rev-vdW-DF2 gives Si-terminated Mo3Si(110) with S at the transition state for inward diffusion (between the most stable absorbed states of S at depths ≤ 2.15 Å and 2.15–4.3 Å, at 1.5 atoms/nm²) a Δz of S from the topmost clean-surface atoms (positive outward) of -2.92 Å, a closest sulfur–silicon contact distance of 2.00 Å, a closest sulfur–molybdenum contact distance of 2.19 Å and an AIM atomic charge q_S of -1.36 e.
hybrid DFT (HSE06) gives Ge on Ga's site with added H near the interface of SiO2 on the polar faces of GaN (3.2 Å into the GaN from its (0001) gallium-face interface with SiO2 (interface 1)) (remark: one site in one model; shallow levels aren't counted) an equilibrium charge state with E_F = E_VBM of GaN of 2 e and a most stable defect charge when the Fermi energy is at the bottom of the GaN conduction band of 1 e.
DFT (r2SCAN) gives an O atom (bonded to 3 In and 1 Zn at 2.07 to 2.36 Å) in amorphous 2:1:3 indium-gallium-zinc oxide (undefected host, quenched structure no. 3) (remark: such values missed their lab check; a learned potential made the glass) a ¹⁷O quadrupolar coupling constant C_Q of 2.65 MHz and a η_Q of 0.56.
hybrid DFT (HSE06) predicts that the zinc-zinc pair (ZnAl–ZnAl) in AlN (most stable configuration of each charge state) (remark: the spin is unsure; not checked against measurements) has a relaxation volume of the defect with charge +1, electron chemical potential at the VBM of 8.1 Å³, a relaxation volume ΔV_rel of the +1 charge state, Fermi energy at the conduction band edge of 15.1 Å³, a change in formation energy per unit tensile biaxial strain in the (001) plane for charge state +1 with the Fermi level at the valence band maximum of -128 meV/%, a lowest slope of formation energy vs. tensile strain among defect orientations, uniaxial stress along [100], charge +1, Fermi level at the valence band maximum of -73 meV/% and a formation energy change per unit tensile strain under [100] uniaxial stress, highest value over orientations, q = +1, E_F at the valence band maximum of 9 meV/%.